DFT results

Crystal  Case  Functional  Result
intermediate in the aqueous oxidation of the Ge-Si bond of GeH(SiH3)2-SiH3 (a cluster model of SiGe) by H2O2 with F⁻  3 further explicit waters, etchant at 1 mol/L, its parts already together, multistep oxidation; at this point: with the bond whole  B3LYP-D4/C-PCM  interatomic distance r(Ge-Si) for the bond to the departing group 2.611 Å
second saddle point on the aqueous H2O2 oxidation pathway of the Ge-Si bond of GeH2(SiH3)-SiH3, a cluster model of SiGe  4 further explicit waters, etchant at 1 mol/L, multistep oxidation; at this point: Ge-O forms, Ge-Si breaks, O-O breaks and H transfer  B3LYP-D4/C-PCM  interatomic distance r(Ge-Si) for the bond to the departing group 2.555 Å; imaginary-mode frequency νi (magnitude) 182 cm⁻¹; incipient Ge–O bond length 2.727 Å; angle θ between the incipient bond and the bond to the leaving group (LG) 39 deg
second transition state in the aqueous oxidation of the Ge-Si bond of Ge(OH)3-SiH3 (a cluster model of SiGe) by peracetic acid with HF  3 further explicit waters, etchant at 1 mol/L, its parts already together, multistep oxidation; at this point: Si-F forms and Ge-F breaks  B3LYP-D4/C-PCM  interatomic distance r(Ge-Si) for the bond to the departing group 2.384 Å; imaginary-mode frequency νi (magnitude) 118 cm⁻¹
fifth transition state in the aqueous oxidation of the Ge-Si bond of GeH(OH)2-SiH3 (a cluster model of SiGe) by H2O2 with HF  3 further explicit waters, etchant at 1 mol/L, its parts already together, multistep oxidation; at this point: Ge-O forms, O-O breaks and 3 H transfers  B3LYP-D4/C-PCM  interatomic distance r(Ge-Si) for the bond to the departing group 3.123 Å; imaginary-mode frequency νi (magnitude) 464 cm⁻¹; incipient Ge–O bond length 2.328 Å; angle θ between the incipient bond and the bond to the leaving group (LG) 33 deg
second transition state in the aqueous oxidation of the Ge-Si bond of GeH(SiH3)2-SiH3 (a cluster model of SiGe) by H2O2 with HF  3 further explicit waters, etchant at 1 mol/L, its parts already together, multistep oxidation; at this point: Ge-O forms, Ge-Si breaks, O-O breaks and 2 H transfers  B3LYP-D4/C-PCM  interatomic distance r(Ge-Si) for the bond to the departing group 2.511 Å; imaginary-mode frequency νi (magnitude) 517 cm⁻¹; incipient Ge–O bond length 2.655 Å; angle θ between the incipient bond and the bond to the leaving group (LG) 41 deg
third intermediate in the aqueous oxidation of the Ge-Si bond of GeH(OH)2-SiH3 (a cluster model of SiGe) by H2O2 with F⁻  3 further explicit waters, etchant at 1 mol/L, its parts already together, multistep oxidation; at this point: with the bond broken and nothing in its place  B3LYP-D4/C-PCM  interatomic distance r(Ge-Si) for the bond to the departing group 5.180 Å
intermediate, Ge-Si cleavage in GeH2(OH)-SiH3 by H2O with NH3 assistance (aq), cluster model of SiGe  3 further explicit waters, etchant at 1 mol/L, direct path with no adduct; at this point: with the bond broken and a new group on the center  B3LYP-D4/C-PCM  interatomic distance r(Ge-Si) for the bond to the departing group 4.516 Å
initial intermediate in aqueous-phase Ge–Si bond breaking by OH⁻ in the Ge(SiH3)(OH)2–SiH3 cluster model of SiGe  2 further explicit waters, etchant at 1 mol/L, associative path; at this point: adduct  B3LYP-D4/C-PCM  interatomic distance r(Ge-Si) for the bond to the departing group 2.403 Å